Simulation summary

amorphous Ta$_{2}$O$_{5}$ with 4.7 OH/nm², reaction Hf(OiPr)4 → Hf(OiPr)3* + OiPr* (Hf(OiPr)4 = tetraisopropoxohafnium), 1.27 nm² cell
functional: r²SCAN+rVV10
remark: crowded by its periodic images; one patch of a glass that a learned potential made; the saddle may be that of another motion; the slab has a lower form
Bader atomic charge of the Ta atom taking part in the reaction, at the transition state: 3.03 e
Bader atomic charge of the Hf atom taking part in the reaction, at the transition state: 2.65 e

monoclinic hafnium dioxide (space group P2$_{1}$/c, monoclinic), Rh replacing Hf ($\mathrm{Rh_{Hf}}$), net spin 1 μB at charge -4 and 0 μB at charge -5
functional: r²SCAN
remark: one charge is never the lowest (negative U); the host also self-traps holes; such values missed their lab check
PL band width W(0 K) for hole capture by the -5 state: 0.41 eV

O diffusion into the Pd(100) surface, 1.6 O atoms/nm², from its most stable site on the surface to that up to 2.15 Å deep
functional: RPBE + harmonic transition-state theory on rescaled rev-vdW-DF2 geometries and vibrations
log₁₀ rate constant (s⁻¹) at 200 °C: -0.4
log₁₀ rate constant (s⁻¹) at 300 °C: 1.8
log₁₀ rate constant (s⁻¹) at 400 °C: 3.4

hafnon (hafnium orthosilicate), O vacancy defect ($\mathrm{Vac_{O}}$), charge -1, spin 1/2, about Cs symmetry
functional: r²SCAN on HSE06 geometries
remark: this charge is never the stable one
spin population summed over all Hf atoms: 0.63 electrons
spin population summed over all O atoms: 0.26 electrons
spin population summed over all Si atoms: 0.11 electrons

substitutional Ti at a lattice site 2.0 Å below the ferromagnetic Ni(111) surface
functional: BEEF-vdW on rescaled rev-vdW-DF2 geometries
remark: the same calculation in rev-vdW-DF2 missed its lab check on pure metals
substitution energy ΔE$_{sub}$ (Ti source: solid Ti, Ni sink: bulk ferromagnetic Ni): -1.69 eV
energy of the impurity at this site relative to the same kind of site 4.0 Å deep (negative means more stable here): -0.24 eV

elementary step Rh(CH$_{2}$CHCH$_{2}$)* → Rh(CH$_{2}$CHCH)* + H* at the Al/Rh-terminated (110) surface of RhAl
functional: RPBE//rev-vdW-DF2
remark: this method puts whole depositions too far uphill
energy change of the surface reaction, each species adsorbed on its own: 0.54 eV

gaseous Co(CO)2(NO)(NH3), name: amminedicarbonyl(nitrosyl)cobalt
functional: ωB97M-V//ωB97X-D3(BJ)
remark: not checked against measurements; spin-contaminated; the ion is at best metastable
EA_ad: 0.34 eV
VDE of the anion: 0.97 eV

gas-phase reaction SiHF3 → SiHF2 + F
functional: ωB97M(2)//PBE0-D3(BJ)
BDE at 298 K: 677.0 kJ/mol

bare Ru(0001), reaction BuSH → C4H9S* + H* (by C-H scission; BuSH = butanethiol), 1.01 nm² cell, gas at 10 Pa
functional: transition-state theory on r²SCAN+rVV10
remark: this method missed its lab check on sticking probabilities; with estimated vibrations
log10 of the prefactor of the reaction from the adsorbed state in s⁻¹ at 250 °C: 12.3
log10 of the forward rate constant from the adsorbed state (s⁻¹) at 250 °C: 8.3

aqueous oxidation of the Si-As bond of Si(OH)3-AsH2 (a cluster model of arsenic-doped silicon) by HO2⁻, 3 further explicit waters, etchant at 1 mol/L, multistep oxidation
functional: LC-ωPBE-D3(BJ)/SMD//B3LYP-D4
remark: this method missed its lab check; the change with temperature is unreliable
log10 of the Eyring rate constant per bond (s⁻¹) at 80 °C and 1 M etchant: 3.7

PtAl$_{2}$ (platinum dialuminide) (space group Fm-3m, cubic), one Cl atom captured by the Al monovacancy, Cl next to 4 Pt and 6 Al, including the vacancy's formation, Cl taken from HCl with release of H2, removed Al referred to the pure element
functional: PBEsol on rescaled r²SCAN geometries
remark: not checked against measurements
solution energy without ZPE correction: 2.90 eV
zero-point-corrected dissolution energy (zero-point term from r²SCAN): 2.88 eV

missing O atom at the (010) 180° domain wall of ferroelectric orthorhombic Hf$_{0.5}$Zr$_{0.5}$O$_{2}$ (space group Pca2₁), with the tetragonal pattern kept and the polar layers in register, cations ordered in planes that alternate along c, charge +1, defect at (0.25, 0.75, 0.25) of the non-polar parent's cell, 3-fold O site, one defect per 53 Å² of wall
functional: PBEsol on r²SCAN+rVV10 geometries
remark: not checked against measurements; uncorrected for its images' field, which can attract the wall
magnitude of ΔE between the domains on either side of the wall: 0.024 eV